compound	space group	system	method	remark	result
HfB2	P6/mmm, No. 191	migration of the Zn interstitial	optB86b-vdW on r2SCAN geometries	not checked against measurements; a lower path may be missing	migration energy along [001] 3.40 eV; E_m (3D), upper bound 3.46 eV; direct interstitial hopping barrier (no intermediate substitutional configuration) 0.24 eV
all-amorphous ZrO2-on-SiO2 stack	-	Zr atom (bonded to 6 O at 1.94 to 2.32 Å; 3.5 Å from the defect's centre; 1.3 Å into the amorphous ZrO2 from the interface) at interstitial H (charge +1; 4.6 Å into the amorphous ZrO2 from the interface) in a stack	PBEsol ΔSCF on HSE06 geometries	atoms' shifts narrowly missed their lab check; one small model of the interface	Zr 3d CLS vs. the same atom with the defect absent 0.21 eV; Zr 3d binding-energy shift excluding final-state screening, vs. the same atom with no defect 0.22 eV; final-state contribution to the Zr 3d core-level shift relative to the same atom without the defect -0.01 eV
wurtzite AlN	-	substitutional Ti impurity at the Al site (Ti_Al), charge 0, spin 1/2, about Cs symmetry, nucleus: Ti with 4 N at 1.96 to 2.06 Å, part of the defect and with the most spin	r2SCAN on HSE06 geometries	-	Voronoi atomic spin population ρ 0.849 electrons
distorted, bare (100) slab of cubic TaN	-	surface Ta atom (bonded to 5 N, and to S of the adsorbate; 0.1 Å below the adsorbate-free surface's top heavy atom) beside reacted SF4 (split into S (on Ta) and 4 × F (on Ta)), coverage 0.65 per nm²	r2SCAN ΔSCF on r2SCAN+rVV10 geometries	its lab check passed, but had no case like this; the thin slab distorts; the surface is metastable, as it has a lower form; the slab is probably too thin, so it may be 0.4 eV off; other products may be lower	tantalum 4f7/2 core-electron binding energy shift (ΔCEBE) from the same level in the substrate 0.49 eV; Ta 4f7/2 core-level shift excluding final-state screening, relative to the same line of the substrate -0.03 eV; relaxation contribution to the Ta 4f7/2 chemical shift with respect to the substrate peak 0.52 eV
pseudomorphic Al0.25Ga0.75As on GaAs(001)	-	As atom (bonded to 3 Ga at 2.43 to 2.44 Å and 1 Al at 2.44 Å; 2.8 Å from the defect's centre; 5.0 Å into the Al0.25Ga0.75As from the interface) at interstitial H (charge -1; 4.8 Å into the Al0.25Ga0.75As from the interface) in a stack	HSE06 ΔSCF	atoms' shifts narrowly missed their lab check; one small model of the interface; the alloy is an ordered stand-in; includes this model's interface dipole	As 3d XPS peak shift towards higher binding energy from the mean peak position inside defect-free GaAs -0.49 eV
wurtzite GaN	P63mc	Sc on Ga's site next to a vacancy of N, charge -1, spin 1, about Cs symmetry, nucleus: N with 4 Ga at 1.94 to 1.99 Å, 4.33 Å from the atom with the most spin, mean of 2 alike	r2SCAN on HSE06 geometries	the ground state is unsure	¹⁴N nuclear quadrupole coupling constant 0.17 MHz; Voronoi atomic spin population ρ 0.037 electrons
clean Ir(111) surface	-	C atom (in C11H10Co2O5; bonded to O and Co, and to Ir of the surface; one of 2 alike) of the adsorbed product of the step CCTBA → CO* + C11H10Co2O5* (CCTBA dissociates at its Co-C bond), coverage 0.98 per nm²	PBEsol ΔSCF on r2SCAN+rVV10 geometries	not checked against measurements; the product may have lower forms	core-level C 1s binding-energy shift (relative to C bonded to O and Co in gaseous CCTBA, a mean over 6 such atoms, after adding the adsorbate-free surface's work function) -1.89 eV
bromine at the coincidence-lattice interface of copper (111) with the (0001) face of β-phase Si3N4	-	most stable interstitial site, one solute atom per 0.50 nm², matched at 9:1 surface cells, rotated by 0°, Si3N4 strained by -0.3% and -0.3%	r2SCAN	not checked against measurements; an idealized interface, with no sites tried inside the Si3N4	segregation energy ΔE_seg from a bulk Cu substitutional site (negative if bound) 0.07 eV
TiSi2	Cmcm, No. 63	N bound to the Ti vacancy, N next to 3 Si and 1 Ti, including the vacancy's formation, N taken from N2 gas, removed Ti referred to the pure element	r2SCAN	not checked against measurements	heat of solution without zero-point correction 2.98 eV; dissolution energy including zero-point vibrational energy 3.02 eV
fluorinated m-HfO2(001) (7.6 bridging F nm⁻²), further modified with 5.7 nm⁻² of O each replaced by 2 F	-	recoil ejection of F from the surface, kick along the outward normal to the F atom, which has 3 F-Hf bonds to the surface and lies 2.37 Å below the highest atom, 1.06 nm² cell at 0 K	r2SCAN+rVV10 on r2SCAN geometries	not checked against measurements	energy required to fully detach neutral F without re-optimisation of any atomic positions 7.50 eV
ordered In0.25Al0.75As	P-43m, No. 215	substitutional Ge impurity at the As site (Ge_As), an ordered alloy, in the growth that favours it most, with chemical potentials relative to the elements of 0 eV for Ge and -0.78 eV for As	r2SCAN with HSE06 band edges	not checked against measurements	formation energy (charge 0, Fermi level at VBM) 1.29 eV; formation energy (charge -1, Fermi level at VBM) 1.78 eV; defect formation energy with E_F halfway between the VBM and CBM 0.70 eV
LiF surface with (100) orientation	-	ligand transfer F* + BFCl2 → Cl* + BF2Cl, which hands Cl to a top Li atom (originally bonded to 5 F), 1.18 nm² cell	ωB97M-V//r2SCAN+rVV10	not checked against measurements	ΔE of the deepest bound state found vs. the separated reactants -1.24 eV; ΔE_reaction, most strongly bound state found to noninteracting products 0.85 eV
amorphous Ga2O3	-	O atom (bonded to 3 Ga at 1.84 to 2.03 Å), defect-free, quenched sample 7	r2SCAN	such values missed their lab check; a learned potential made the glass	¹⁷O quadrupolar coupling constant C_Q 5.36 MHz; η_Q 0.46
lone Mo adatom at a square-microfaceted A step on Re(0001)	-	-	transition-state theory on r2SCAN+rVV10	this method missed its lab check on barriers	Γ_hop per path for step descent at 25 °C 3.3e-07 s⁻¹; Γ_hop per path for step descent at 100 °C 0.0022 s⁻¹; Γ_hop per path for step descent at 250 °C 51 s⁻¹; Γ_hop per path for step descent at 400 °C 13000 s⁻¹
amorphous In-Zn oxide (In:Zn = 2:1)	-	In atom (bonded to 6 O; 3.80 Å from the defect) (the higher in coupling of 2 such) at an O vacancy holding one H (charge +1; as H on metal; the missing O was bonded to 3 In; nearest metals In at 2.0 Å, In at 2.3 Å, In at 3.4 Å, In at 3.6 Å and In at 3.8 Å)	HSE06 on r2SCAN geometries	such values missed their lab check, which had only other elements; a learned potential made the glass	¹¹⁵In quadrupolar coupling constant C_Q -125 MHz
α-Al2O3	R-3c	Hf on Al's site next to Zr on Al's site, in its lowest form at each charge	r2SCAN	not checked against measurements	transition level ε(+/0) measured from the VBM 5.06 eV; ∂(ε(+1/0) − E_VBM)/∂P 5 meV/GPa; pressure coefficient of the (+1/0) transition level relative to the conduction band, as depth below the CBM 45 meV/GPa
the reaction 2 Co(tmeda)Cl2(g) + SiCl4(g) + 4 H2(g) → Co2Si(s) + 2 tmeda(g) + 8 HCl(g)	-	tmeda: tetramethylethylenediamine	ωB97M-V with measured sublimation enthalpies and rev-vdW-DF2's formation energy of the solid	this method missed its lab check	reaction enthalpy ΔH at T = 298 K 4.34 eV
indium zinc oxide (amorphous, 1 In per 2 Zn)	-	Zn atom (bonded to 4 O; 3.07 Å from the defect) at an O vacancy with one H 2.5 Å away (charge -1; as H on metal; the missing O was bonded to 1 In and 3 Zn; the metals nearest to the vacant site are In at 1.6 Å, Zn at 1.8 Å, Zn at 1.8 Å, Zn at 2.1 Å and In at 3.4 Å)	r2SCAN	not checked against measurements; a learned potential made the glass; it may ionize in a larger cell; metals trap two of the electrons, and in HSE06 such forms are almost never as stable as charge +1; without the cell's charged background, about 0.2 eV higher per unit of positive charge; with the core hole its sign may differ	initial-state chemical shift of the Zn 1s binding energy from its mean in the defect-free film -0.23 eV; ΔE_B(Zn 1s, initial state) with respect to the same site in the defect-free cell -0.11 eV
BiSbTe3	P2/m, No. 10	interstitial Au (Au_i), an ordered alloy, with chemical potentials relative to the elements of 0 eV for Au	r2SCAN+rVV10 with HSE06 band edges	an unsure finite-size correction; a lower state may be missing; not checked against measurements	formation energy (charge +1, Fermi level at VBM) 0.51 eV; defect formation energy with E_F halfway between the VBM and CBM 0.82 eV
bare Pt(111) surface	-	ordered monolayer of the amine C6H7N (R-NH2 → RNH2*, R = phenyl), 4.28 molecules per nm², 2 per cell	optB88-vdW on rev-vdW-DF2 geometries	not checked against measurements; noisy by about 0.05 eV	WF of the uncoated surface 5.99 eV
gaseous Mo(NCMe)2	-	name: bis(acetonitrile)molybdenum	CCSD(T)//ωB97X-D3(BJ)	not checked against measurements; the ion may have a lower form	EA_adiab 1.25 eV
slab model of the monoclinic Hf0.5Zr0.5O2 (011) surface (P21/c, free-standing, 8 cation layers)	-	Hf and Zr in alternate planes, with 3 × (O added as a peroxide) on each face per 38 Å² cell	r2SCAN+rVV10	not checked against measurements; rough	triplet energy relative to the singlet 3.2 eV
rhombohedral perovskite LaAlO3	-	complex of a substitutional N impurity at the O site and a substitutional N impurity at the O site (N_O–N_O), in its lowest form at each charge	HSE06	rough, as the host's stress is far from linear; depends on the cell's size; it may have changed its form; not checked against measurements	ΔE_form (+1% strain, uniaxial stress ∥ [100], q = +4, E_F at VBM, most stable orientation) 59 meV
the reaction CH3OH* → CH2OH* + H* on Ru(0001) precovered with 5.9 CH3 per nm²	-	1.02 nm² cell	r2SCAN+rVV10//rev-vdW-DF2	not checked against measurements	reaction energy with each species adsorbed separately -0.29 eV